Compound, Symmetry, Case, Theory, Remark, Result
ordered Hf0.5Zr0.5O2, Pc, "H–C complex (H_i–C_O), polar orthorhombic phase, Hf and Zr in alternate (001) planes, charge +3, on the O site with 2 Zr at 2.04 to 2.16 Å and 1 Hf at 2.13 Å, atom: O with 1 C at 1.45 Å, 2 Zr at 2.20 to 2.28 Å and 1 Hf at 2.36 Å, 1.4 Å from the defect", DFT-r2SCAN, -, Bader charge of O (ground state) -1.25 e; change in the Bader charge of O (from the perfect crystal) 0.07 e
amorphous InGaZnO4 (cooled at 270 K/ps), -, "O vacancy holding one H (charge 0; as H on metal; the missing O was bonded to 2 In and 2 Zn; nearest metals Zn at 1.9 Å, In at 2.0 Å, In at 2.5 Å, Zn at 2.8 Å and In at 3.5 Å)", DFT-r2SCAN, not checked against measurements; a learned potential made the glass; this form is never the stable one in HSE06, "standard deviation of the whole ESR pattern from In, Ga and H hyperfine splittings 461.2 mT; standard deviation of the whole ESR pattern from In, Ga and H hyperfine splittings (without the nucleus that adds most) 22.9 mT; participation ratio of the spin (as a share of a cell of about 170 atoms) 0.039"
fcc Al(111) with a p(1×1) H overlayer at 1 ML coverage, -, minimal surface repeat unit, PBEsol + Boltzmann transport, the same calculation in r2SCAN missed its lab check; the layer's order was imposed; the layer has no moiré or disorder to scatter from, "diffuseness 1 - p of electron scattering (share of drift momentum lost, 0 if specular) 1.055; added resistivity times thickness per surface of a thick film 9.42 μΩ cm nm"
bare Mo(110), -, "Mo atom (in ClMoO; bonded to O and Cl, and to 3 Mo of the surface) of reacted MoOCl4 (split into ClMoO (on Mo) and 3 × Cl (on Mo)), coverage 0.89 per nm²", r2SCAN ΔSCF on r2SCAN+rVV10 geometries, "its lab check passed, but had no case like this; other products may be lower; less sure for a transition metal in a compound", "core-level Mo 3d5/2 binding energy (from the Fermi level, calibrated to one measured line) 227.49 eV; core-level Mo 3d5/2 binding-energy shift (relative to the substrate's own line) -0.40 eV; initial-state part of the Mo 3d5/2 shift (relative to the substrate's own line) -0.17 eV; final-state (screening) part of the Mo 3d5/2 shift (relative to the substrate's own line) -0.23 eV"
I elimination from adsorbed cyclo[CH(SiI3)CHCHCHCH] to adsorbed cyclo[CH(SiI2)CHCHCHCH] plus adsorbed I on the Si-terminated NiSi2(111) surface, -, -, RPBE//rev-vdW-DF2, not checked against measurements, reaction energy (each species adsorbed separately) -0.76 eV
unmodified tungsten (110), -, "ordered monolayer of the alcohol C18H38O (R-OH → RO* + ½ H2, R = octadecyl), molecular coverage 3.54 nm⁻², 1 per periodic cell", optB88-vdW on rev-vdW-DF2 geometries, this kind of calculation missed its lab check; such changes were mostly too negative; noisy by about 0.05 eV, change in work function on coating -1.94 eV
"Si(110), with one H on each top Si atom versus amorphous HfO2 with 6.7 OH per nm²", -, "initial uptake of MoO2Cl2 after the inhibitor (dimethylamino)trimethylsilane (100 Pa; a layer with a one-molecule gap in each cell wherever it stays), precursor pressure of 10 Pa", transition-state theory on HSE06-D3(BJ)//r2SCAN+rVV10 (no better than guessing on published processes), "r2SCAN+rVV10 missed its lab check on sticking probabilities; first steps on ideal surfaces, not a film's selectivity; one patch of a glass that a learned potential made; this approach missed its lab check on selectivity", log10 of the uptake rate on H-terminated Si(110) over that on HfO2 (250 °C) -7.5
"TaCl5 adsorbed on NH2/NH3-terminated AlN(0001), 3 NH2 and 1 NH3 per 4 top Al atoms", -, "undissociated, 1.00 molecules/nm²", r2SCAN+rVV10, the slab has an unscreened polarization field, deformation energy of the surface 0.22 eV; deformation energy of the adsorbate 0.35 eV; interaction energy of the deformed adsorbate and surface -1.24 eV; nonlocal dispersion term of the adsorption energy -0.48 eV; zero-point energy change on adsorption 0.02 eV; highest harmonic wavenumber of the adsorbate 409 cm-1
polar Pca2₁ ZrO2 containing Sb on 12.5% of cation sites together with compensating O-site vacancies on 3.12% of O sites, -, "σ = 0, one Zr28Sb4O62 SQS supercell, coherent polarization reversal with polar/spacer layer exchange", DFT-PBEsol, the same calculation in r2SCAN+rVV10 missed its lab check; real films switch at far lower fields, intrinsic coercive field from the path's steepest slope (forward) 8.1 MV/cm; intrinsic coercive field from the path's steepest slope (backward) 2.7 MV/cm
the reaction Ti(CH3)2* + H* → Ti(CH3)* + CH4* on Si-terminated C49-TiSi2(021) (axes a < c < b), -, -, harmonic transition-state theory on RPBE//rev-vdW-DF2, "a bond is so stretched that an adsorbate may be little more than its pieces; the barrier may be far too high, as the path may not begin at the reactant's lowest pose; the path may not begin at the reactant's pose", "log10 of the forward rate constant in s⁻¹ (200 °C, per site at unit coverages) 2.5; log10 of the forward rate constant in s⁻¹ (300 °C, per site at unit coverages) 4.5; log10 of the forward rate constant in s⁻¹ (400 °C, per site at unit coverages) 5.9"
Ru(0001) (clean surface), -, "Mo atom (in Cl3Mo; bonded to 3 Cl, and to 3 Ru of the surface) of the adsorbed product of the step MoCl4* → MoCl3* + Cl* (earlier: MoCl5 dissociates at its bond to Cl), coverage = 0.99/nm2", r2SCAN ΔSCF on r2SCAN+rVV10 geometries, "its lab check passed, but had no case like this; its calibration, in a metal, may not carry over; the product may have lower forms; less sure for a transition metal in a compound", "core-level Mo 3d5/2 binding energy (from the Fermi level, calibrated to one measured line) 228.25 eV"
D022-TiGa3, I4/mmm, -, r2SCAN with spin–orbit coupling, not checked against measurements, "product ρλ of resistivity and mean free path (constant mean free path, along a) 13.9 ×10⁻¹⁶ Ω m²; product ρλ of resistivity and mean free path (constant mean free path, along c) 15.1 ×10⁻¹⁶ Ω m²; product ρλ of resistivity and mean free path (constant mean free path, averaged over directions) 14.3 ×10⁻¹⁶ Ω m²"
"Si(100)-(2×1), with one H on each dimer atom versus amorphous SiO2 with 4.1 OH per nm²", -, "initial uptake of Mo(CO)6 with no inhibitor, precursor at 10 Pa", transition-state theory on HSE06-D3(BJ)//r2SCAN+rVV10 (no better than guessing on published processes), "r2SCAN+rVV10 missed its lab check on sticking probabilities; first steps on ideal surfaces, not a film's selectivity; one patch of a glass that a learned potential made; the slab has a lower form; this approach missed its lab check on selectivity", log10 of the uptake rate on H-terminated Si over that on SiO2 (150 °C) -5.7; log10 of the uptake rate on H-terminated Si over that on SiO2 (250 °C) -4.4; log10 of the uptake rate on H-terminated Si over that on SiO2 (350 °C) -3.5
amorphous SiO2 with 4.1 OH per 100 Å² of surface, -, "reaction AcOH → OAc* + H* (by O-H scission, opening one of the surface's Si-O bonds; AcOH = acetic acid), A = 1.45 nm² per cell", ωB97M-V//r2SCAN+rVV10, r2SCAN+rVV10 missed its lab check on barriers; a lower path may exist; one patch of a glass that a learned potential made; the slab has a lower form, activation barrier (from the adsorbed state) 1.54 eV; transition-state energy (relative to the separated reactants) 0.48 eV
isolated Nb atom on suspended pristine graphene, -, -, rev-vdW-DF2 on r2SCAN+rVV10 geometries, the same calculation in r2SCAN+rVV10 missed its lab check, "binding energy (at its deepest site, against the free atom, positive if bound) 1.47 eV; energy relative to the free atom (at the transition state for passing through) 4.75 eV"
gaseous MoOCl3, -, 10 Pa diluted in 100 Pa N2, CCSD(T)//PBE0-D3(BJ), not checked against measurements; a ground state's spin is unsure, log10 of the equilibrium fraction of formula units that are monomers (100 °C) -1.1; log10 of the equilibrium fraction of formula units that are monomers (200 °C) 0.0; log10 of the equilibrium fraction of formula units that are monomers (300 °C) 0.0; log10 of the equilibrium fraction of formula units that are monomers (400 °C) 0.0
Σ19 (116)[1-10] symmetric tilt grain boundary in rock-salt MgO, -, -, DFT-r2SCAN, not checked against measurements, "work of separation to the crystal's plain, relaxed faces 2.19 J/m²; work of cleaving the perfect crystal on the boundary's planes 4.47 J/m²"
Ni at the Σ11 (113)[1-10] symmetric tilt grain boundary in fcc Cu, -, "most stable site, one solute atom per 0.85 nm²", DFT-r2SCAN, -, shortest Ni-Cu distance from the solute 2.49 Å; Bader charge of the Ni solute -0.08 e; Voronoi volume of the Ni solute 11.2 Å³
CHNH(ads) → CNH(ads) + H(ads) on Si-terminated TaSi2(10-12), -, -, RPBE//rev-vdW-DF2, not checked against measurements, reaction energy (each species adsorbed separately) 0.11 eV
MgCl2 (10-14), -, "reaction Mg* + Cl* + H(Me2amd)(g) → Mg(Me2amd)* + HCl(g) (Me2amd = N,N'-dimethylacetamidinate) at a top Mg atom (originally bonded to 5 Cl), surface area of 1.56 nm² per cell", rev-vdW-DF2//r2SCAN+rVV10, not checked against measurements, reaction energy of the ligand's uptake 0.37 eV
hydrogenated a-SiCN containing 39 atom % H (Si36N22C28H54 supercell), -, "reaction Si-H + HF → Si-F + H2 of one molecule with one Si-H bond, one representative scissile bond of 1.49 Å, first coordination shells: 1 H and 3 C around the attacked Si, 1 Si around the leaving H", PBE0-D3(BJ) on r2SCAN+rVV10 geometries, not checked against measurements; the glass is a bond-switching model, energy of the molecule beside the bond before it reacts (relative to the free gas and the empty glass) -0.34 eV
hydroxylated α-Al2O3(0001) (15.3 bridging OH/nm²), -, "band of the antisymmetric Mo-F stretch of F bonded to Mo (mixed with the bend of OH bonded to two Al; the lower in wavenumber of 2 such; one mode per cell) at the reacting site after the step O-H* + MoF6 → O-MoF5* + HF, in-plane cell area of 1.4 nm²", rev-vdW-DF2, "such values missed their lab check in r2SCAN+rVV10; the product may have lower forms; less sure, as it couples to atoms that were held", harmonic wavenumber 534 cm-1
wurtzite zinc oxide, -, Bi-on-Zn substitution (Bi_Zn), DD-RSH-CAM + a hydrogenic model with r2SCAN's band mass, "spin-orbit coupling matters here, and is left out; the host's gap may be too wide", transition level above valence band (+1/0) 3.91 eV; transition level below conduction band (+1/0) 0.03 eV
HfNiAl, P-62m, r2SCAN-relaxed structure, HSE06 + Boltzmann transport with a constant relaxation time, the same calculation in r2SCAN missed its lab check on Hall coefficients for a constant mean free path; so anisotropic that a polycrystal's value can lie far from the mean, ordinary weak-field Hall coefficient at 295 K (negative if electron-like) (field along a) -0.146 ×10⁻¹⁰ m³/C; ordinary weak-field Hall coefficient at 295 K (negative if electron-like) (field along c) 53.7 ×10⁻¹⁰ m³/C; ordinary weak-field Hall coefficient at 295 K (negative if electron-like) (averaged over directions) 17.8 ×10⁻¹⁰ m³/C
gas-phase dissociative ionization e⁻ + Zr(NEt2)2 → Zr(NEt2)⁺ (rearranged) + NEt2 + 2 e⁻, -, -, ωB97M-V//ωB97X-D3(BJ), not checked against measurements; a ground state's spin is unsure; spin-contaminated, thermochemical threshold energy at 0 K 9.35 eV
amorphous In-Ga-Zn-O (In:Ga:Zn = 1:3:6), -, "O atom (bonded to 4 Zn; 3.30 Å from the defect) at an O vacancy (charge +2; the missing O was bonded to 1 Ga and 3 Zn; nearest metals Ga at 2.1 Å, Zn at 2.4 Å, Zn at 2.4 Å, Zn at 2.6 Å and Zn at 2.9 Å)", DFT-r2SCAN, such values missed their lab check; a learned potential made the glass; includes a lasting rearrangement of the glass, quadrupole coupling C_Q of ¹⁷O 1.15 MHz; field-gradient asymmetry η 0.69
amorphous In-Ga-Zn oxide (In:Ga:Zn = 3:1:2), -, "Ga atom (bonded to 4 O; 3.48 Å from the defect) at interstitial H (charge +1; as a hydroxyl; nearest metals Zn at 2.3 Å, Zn at 2.4 Å, In at 2.6 Å, In at 2.6 Å and In at 2.8 Å)", HSE06 on r2SCAN geometries, such values missed their lab check; a learned potential made the glass, quadrupole coupling C_Q of ⁷¹Ga 18.0 MHz
Sn on Mo's site in free-standing monolayer 2H-MoTe2, -, -, r2SCAN+rVV10 with spin–orbit coupling, such values missed their lab check, transition level above valence band (+1/0) 0.00 eV; transition level below conduction band (+1/0) 1.04 eV; transition level relative to the vacuum level (+1/0) -4.95 eV; transition level above valence band (0/-1) 0.53 eV; transition level below conduction band (0/-1) 0.51 eV; transition level relative to the vacuum level (0/-1) -4.41 eV
O vacancy near the amorphous SiO2/amorphous InGaZnO4 interface (model 2), -, "with the Fermi level at the a-InGaZnO4 VBM and O2 molecules as reference state, 0.5 Å into a-SiO2 from interface 2, bonds to 1 silicon and 2 zinc", DFT-r2SCAN, one site in one model; not checked against measurements, formation energy (charge +1) 3.63 eV
amorphous In-Ga-Zn-O (In:Ga:Zn = 10:1:1), -, "O atom (neighbours Ga at 2.05 Å (which has 6 O), In at 2.13 Å (6 O), In at 2.15 Å (5 O), In at 2.19 Å (6 O)), defect-free, melt-quenched sample 3, broadened by 1 eV, energy scale aligned to the experimental peak of ZnO", r2SCAN with a full core hole, such values missed their lab check; a learned potential made the glass, onset of the O K-edge absorption (where the cross-section reaches 0.25 Mb) 531.94 eV; centroid of the O K-edge absorption (over 528 to 548 eV) 538.54 eV; peak energy of the O K-edge absorption (1st of 3 peaks) 533.4 eV; peak energy of the O K-edge absorption (2nd of 3 peaks) 535.7 eV; peak energy of the O K-edge absorption (3rd of 3 peaks) 539.4 eV
NH* → H* + N* on Ru/Si-terminated CsCl-type RuSi(110), -, -, harmonic transition-state theory on optB88-vdW//rev-vdW-DF2, the same calculation in rev-vdW-DF2 missed its lab check on barriers, "log10 of the forward rate constant in s⁻¹ (200 °C) -0.3; log10 of the forward rate constant in s⁻¹ (300 °C) 2.1; log10 of the forward rate constant in s⁻¹ (400 °C) 3.8; log10 of the backward rate constant in s⁻¹ (300 °C, per site at unit coverages) 6.0"
NiSi, Pnma, "free-standing 1.84 nm thick (010) film, 11 atomic layers, with 3.5 F atoms/nm² adsorbed in an ordered layer on the top face", PBEsol on rescaled r2SCAN geometries, -, density of states at the Fermi level (per atom of the conductor) 0.337 states/(eV atom)